First-principles data

Task: estimate the HSE06-D3(BJ)//r2SCAN+rVV10 result for the reaction Mg(NH2)* + Cl* → Mg vacancy + MgCl(NH2)(g) at a top Mg atom (originally bonded to 5 Cl) on MgCl₂ surface with (101̄4) orientation (A = 1.56 nm² per surface cell) (remark: not checked against measurements).
Answer: desorption energy of the volatile etch product 3.97 eV

Task: estimate the PBEsol ΔSCF on r2SCAN+rVV10 geometries result for a Cl atom (bonded to Hf of the surface) of reacted HCl (split into Cl (on Hf) and H (on O)) on bare monoclinic HfO2(-111) (coverage 0.76 per nm²) (remark: its lab check passed, but had no case like this; other products may be lower).
Answer: BE(Cl 2p3/2) relative to E_vac of the surface prior to adsorption (single-line experimental calibration) 203.47 eV